First-principles data

formula	case	theory	remark	result
aqueous reaction H3PO4 + Ti(OH)3(OTiF(OH)2) → TiF(OH)2(OP(O)(OH)2) + Ti(OH)4	in pure water, 1 M undissociated molecules, continuum solvation only	DLPNO-CCSD(T)/CBS//B3LYP-D4 plus ωB97M-V/SMD solvation	checked against only a few measurements	ΔG at 25 °C 6.4 kJ/mol
HCl + Al(OH)2(NHAl(OH)2(H2O))(H2O) = Al(OH)2(NH2)(H2O) + AlCl(OH)2(H2O) (aqueous, left to right)	in pure water, 1 M undissociated molecules, continuum solvation only	ωB97M-V/SMD//B3LYP-D4	checked against only a few measurements	ΔG at 25 °C -73.2 kJ/mol; electronic reaction energy -65.8 kJ/mol
reaction SiF(SiH3)3 + H3PO4 → HF + Si(SiH3)3(OP(O)(OH)2) in water	in pure water, 1 M undissociated molecules, continuum solvation only	ωB97M-V/SMD//B3LYP-D4	checked against only a few measurements; the continuum hydrates HF too weakly	ΔG at 25 °C 31.5 kJ/mol; electronic reaction energy 18.8 kJ/mol
formation of SiF(OH)2(NH2) and Si(OH)4 from NH3 and Si(OH)3(OSiF(OH)2) in an aqueous medium	in pure water, 1 M undissociated molecules, continuum solvation only	r2SCAN-D4/SMD//B3LYP-D4	checked against only a few measurements	ΔG at 25 °C 44.9 kJ/mol
aqueous-phase reaction between H2O2 and SiH(GeH3)2(SiH3) forming H2O and SiH(GeH3)(SiH3)(OGeH3)	in pure water, 1 M undissociated molecules, continuum solvation only	PBE0-D3(BJ)/SMD//B3LYP-D4	checked against only a few measurements	ΔG at 25 °C -385.0 kJ/mol
formation of TiBr(OH)3 and Ti(OH)4 from HBr and Ti(OH)3(OTi(OH)3) in an aqueous medium	in pure water, 1 M undissociated molecules, continuum solvation only	r2SCAN-D4/SMD//B3LYP-D4	checked against only a few measurements	ΔG at 25 °C -24.5 kJ/mol
the aqueous reaction H2O + H8O12Si4 (SMILES O[Si]1(O)O[Si](O)(O)O[Si](O)(O)O[Si](O)(O)O1) → Si(OH)3(OSi(OH)2(OSi(OH)2(OSi(OH)3)))	undissociated molecules at 1 mol/L in pure water, no explicit solvent	DLPNO-CCSD(T)/CBS//B3LYP-D4 plus ωB97M-V/SMD solvation	checked against only a few measurements	ΔG at 25 °C 18.5 kJ/mol
formation of S(O)2(OH)(OB(OH)2) and Si(OH)4 from H2SO4 and Si(OH)3(OB(OH)2) in water	in pure water, 1 M undissociated molecules, continuum solvation only	ωB97M-V/SMD//B3LYP-D4	checked against only a few measurements	ΔG at 25 °C 13.3 kJ/mol; electronic reaction energy 13.8 kJ/mol
aqueous-phase reaction between HF and Si(NH2)2(NHSiH3)2 forming SiH3(NH2) and SiF(NH2)2(NHSiH3)	in pure water, 1 M undissociated molecules, continuum solvation only	PBE0-D3(BJ)/SMD//B3LYP-D4	checked against only a few measurements; the continuum hydrates HF too weakly	ΔG at 25 °C -77.0 kJ/mol
aqueous reaction Si(OH)2(CH3)(OSi(OH)3) + H3PO4 → Si(OH)2(CH3)(OP(O)(OH)2) + Si(OH)4	in pure water, 1 M undissociated molecules, continuum solvation only	ωB97M-V/SMD//B3LYP-D4	checked against only a few measurements	ΔG at 25 °C 4.6 kJ/mol; electronic reaction energy 4.4 kJ/mol
Ti(OH)3(NHTi(OH)3) → Ti(OH)3(OS(O)2(OH)) step in water (H2SO4 consumed, Ti(OH)3(NH2) produced)	in pure water, 1 M undissociated molecules, continuum solvation only	r2SCAN-D4/SMD//B3LYP-D4	checked against only a few measurements	ΔG at 25 °C -97.3 kJ/mol
aqueous-phase reaction between H2O and GeCl(OH)3 forming HCl and Ge(OH)4	in pure water, 1 M undissociated molecules, continuum solvation only	r2SCAN-D4/SMD//B3LYP-D4	checked against only a few measurements	ΔG at 25 °C 27.3 kJ/mol